With r2SCAN meta-GGA, we obtain for interstitial N at the Σ5 (310)[001] symmetric tilt grain boundary in fcc Cu (one N atom per 0.20 nm² of boundary, pulled along its normal at 0 K with the lateral lattice held, 40-site bicrystal 3.6 Å across at its narrowest with boundaries 12 Å apart, strain counted from the clean bicrystal's length) a distance between the Cu-N neighbours that the load stretches most (at 0% strain) of 2.08 Å and a largest void radius r_void to the nearest atomic center at ε = 0% of 2.1 angstrom.